First-principles data

silicon, As–As complex (As_Si–As_Si), net spin 0 μB at charge +2 and 1 μB at charge +1 by r2SCAN (remark: the pair isn't bound at some charges; this method missed its lab check) → E(+2/+1) - E_VBM 0.25 eV, E_CBM - E(+2/+1) 0.52 eV